scacchite (MnCl2) in R-3m
functional: r2SCAN+D4
E_f: -1.67 eV per atom
experimental value: formation enthalpy = -115.2 kcal/mol (CdCl2 type, 298 K)

AsI3 in R-3
functional: HSEsol
calculated band gap: 2.89 eV
experimental value: band gap = 2.31 eV (90 K, indirect, optical absorption)